{"formula": "Mg₈Au₃Sn₂", "sg": "Cmmm", "xc": "PBEsol", "remark": "without LO-TO splitting", "highest Γ-point phonon frequency [1/cm]": 274}
{"formula": "AlGeTe3", "sg": "P-31m", "xc": "rVV10", "remark": "without LO-TO splitting", "highest Γ-point phonon frequency [1/cm]": 266}